Within DFT-r2SCAN, CaTiS3 (calcium titanium sulfide) (Pnma) is found to have a ⟨V_Bader⟩(Ca) of 13.0 Å3, a ⟨V_Bader⟩(Ti) of 8.9 Å3 and a ⟨V_Bader⟩(S) of 25.9 Å3.
Within DFT-HSE06, bismuth vanadium oxide (Bi5V2O12) (C2) is found to have a computed smallest direct gap of 2.59 eV and a computed fundamental gap including spin–orbit effects of 2.49 eV.
La8P3OTe4 (R-3m) was studied in r²SCAN+rVV10, where its CIELAB lightness L* equals 55, its color coordinate a* equals -7, its b* (CIELAB color) equals -5 and its CIELAB chroma C* equals 9.
Within DFT-HSE06, C24H20BRb (rubidium tetraphenylborate) (I-42m) is found to have a computed electronic band gap of 4.7 eV.
double perovskite La2NiIrO6 was studied in r²SCAN+U, where its iridium 5d occupation number per atom equals 6.7, its DOS-weighted average of E − E_VBM over occupied Ir 5d states equals -3.52 eV, its oxygen 2p occupation number per atom equals 4.9 and its DOS-weighted average of E − E_VBM over occupied O 2p states equals -3.84 eV.
intermetallic W2Pd3Pt (Pmm2) was studied in DFT-r2SCAN, where its plasma frequency equals 5.32 eV, its rms band velocity at the Fermi level equals 5.42 ×10⁵ m/s, its resistivity–mean free path product (ρλ) equals 10.3 ×10⁻¹⁶ Ω m², its ħω_p,min equals 3.44 eV, its maximum Drude plasma frequency equals 6.96 eV and its ρλ product along the best axis equals 6.38 ×10⁻¹⁶ Ω m².
intermetallic Ba2MgAu2 (Ibam) was studied in DFT-r2SCAN, where its interband ε_2 at 3 eV equals 3.5 and its interband ε_2 at 5 eV equals 4.7.
intermetallic HfMo7 (Im-3m) was studied in DFT-r2SCAN, where its ⟨V_Bader⟩(Hf) equals 12.9 Å3 and its ⟨V_Bader⟩(Mo) equals 16.6 Å3.
Within DFT-r2SCAN, hafnium zinc silicide (HfZnSi) (Pnma) is found to have a cell volume per atom of 16 A^3/atom.
Nb6GeSb (Pm-3) was studied in DFT-r2SCAN, where its CIELAB lightness L* equals 80, its color coordinate a* equals 0.00, its b* (CIELAB color) equals 1 and its CIELAB chroma C* equals 1.
potassium lithium plutonium sulfide (KLiPu2S4) (Cmcm) was studied in DFT-HSE06, where its computed smallest direct gap equals 1.57 eV.
calcium rhodium boride (Ca2RhB10) (Pbam) was studied in DFT-r2SCAN, where its real part of the dielectric constant at a wavelength of 633 nm equals 8.2 and its optical dielectric constant (imaginary part, 633 nm) equals 12.
The 119Sn Mössbauer spectrum of CaRh2Sn (P4/mmm) was studied in DFT-r2SCAN, where its isomer shift (IS) at the Sn site relative to CaSnO3 or SnO2 equals 1.46 mm/s, its Sn Mössbauer ΔE_Q equals -0.74 mm/s, its electric field gradient (EFG) V_zz at tin nuclei equals 8.96 ×10²¹ V/m² and its electric field gradient asymmetry η at the tin nucleus equals 0.00.
barium cobalt plutonium selenide (BaCoPuSe3) (Cmcm) was studied in r²SCAN+rVV10, where its magnitude of the Co spin magnetic moment with spin-orbit coupling equals 1.90 Bohr magnetons, its magnitude of the Pu spin magnetic moment with spin-orbit coupling equals 4.64 Bohr magnetons and its net spin magnetic moment including spin–orbit interaction equals 2.86 μB per formula unit.
intermetallic CaRhPdSn (F-43m) was studied in DFT-r2SCAN, where its B_0 equals 112 GPa.
Within r²SCAN+U+rVV10, rubidium sodium iron bromide (RbNaFe2Br8) (C2/m) is found to have a cell volume per atom of 34 A^3/atom.
Pr2Ni7P4 (Pmn21) was studied in DFT-r2SCAN, where its reflectivity (450 nm) equals 43 %, its reflectivity (550 nm) equals 47 %, its reflectivity (633 nm) equals 49 % and its reflectivity (650 nm) equals 50 %.
Ca2Au15In2 (R-3m) was studied in DFT-r2SCAN, where its bare Drude plasma energy equals 4.52 eV, its smallest principal Drude plasma energy ħω_p equals 4.07 eV, its LSPR quality factor −ε′/ε″ (λ = 633 nm) equals 0.89, its percentage of solar radiation absorbed by an opaque slab equals 29 %, its luminous transmittance T_lum for a 10 nm thin film equals 35 % and its spectral extent of optical hyperbolicity equals 0.00 eV.
Within r²SCAN+rVV10, TlSe2Cl6 (C2/c) is found to have a total magnetic moment per atom of 0.1 μ_B/atom.
Ti3Cu2Au2 (I4/mmm) was studied in DFT-r2SCAN, where its logarithmic derivative of the magnetic moment with respect to volume equals 1.13 and its bulk modulus equals 156 GPa.
intermetallic FeCoNi2 (I4/mmm) was studied in DFT-r2SCAN, where its bare Drude plasma energy equals 6.62 eV, its smallest principal Drude plasma energy ħω_p equals 6.49 eV, its lowest bulk plasmon energy equals 11.71 eV, its LSPR quality factor −ε′/ε″ (λ = 633 nm) equals 0.14, its percentage of solar radiation absorbed by an opaque slab equals 34 % and its luminous transmittance T_lum for a 10 nm thin film equals 15 %.
Within DFT-r2SCAN, nickel aluminum germanide (Ni6AlGe) (P4/mmm) is found to have an interband ε_2 at 0.5 eV of 52, an interband ε_2 at 0.75 eV of 45, an interband ε_2 at 1 eV of 46, an interband ε_2 at 1.25 eV of 40, an interband ε_2 at 1.5 eV of 30 and an interband ε_2 at 2 eV of 18.
Within DFT-r2SCAN, intermetallic Mg4Sn2Bi (P21/m) is found to have an interband ε_2 at 3 eV of 16 and an interband ε_2 at 5 eV of 3.7.
MnAl2TiO6 (R3) was studied in r²SCAN+U, where its m_e* equals 9.70 mₑ.
intermetallic SrMgAu2 (R-3m) was studied in DFT-r2SCAN, where its ⟨V_Bader⟩(Sr) equals 20.4 Å3, its ⟨V_Bader⟩(Mg) equals 7.7 Å3 and its ⟨V_Bader⟩(Au) equals 35.5 Å3.
6H-SrMnO3 (P63/mmc) was studied in r²SCAN with spin–orbit coupling, where its magnetocrystalline anisotropy energy per unit volume equals -0.12 MJ/m³ and its magnetic anisotropy energy (MAE) equals -0.044 meV per magnetic atom.
Within DFT-r2SCAN, barium copper magnesium sulfide (BaCuMg2S4) (Cmcm) is found to have a Ba 5d contribution to N(E_F) in states per eV per Ba atom of 0.11, a Cu 3d contribution to N(E_F) in states per eV per Cu atom of 1.15 and a S 3p contribution to N(E_F) in states per eV per S atom of 0.68.
Within DFT-r2SCAN, strontium rhodium protactinium oxide (Sr3Rh2PaO9) (C2/m) is found to have a cell volume per atom of 14 A^3/atom.
Within DFT-r2SCAN, K2Pb(SeO4)2 (R-3m) is found to have a computed smallest direct gap of 4.76 eV and a computed fundamental gap including spin–orbit effects of 3.97 eV.
Within DFT-r2SCAN, intermetallic ScMgNi4 (F-43m) is found to have a plasma frequency of 3.94 eV, an rms band velocity at the Fermi level of 3.56 ×10⁵ m/s and a resistivity–mean free path product (ρλ) of 11.6 ×10⁻¹⁶ Ω m².
Tl2MoCl2F4 (C2/m) was studied in r²SCAN+U, where its cell volume per atom equals 21 A^3/atom.
Within r²SCAN with spin–orbit coupling, barium mercury selenide (BaHgSe2) (Pmc21) is found to have a SOC-induced valence-band spin splitting of 73 meV, a k-linear spin-splitting coefficient of the valence band of 0.52 eV Å, a conduction-band spin splitting of 0.00 meV and a SOC-induced spin-splitting parameter α (conduction band) of 0.11 eV Å.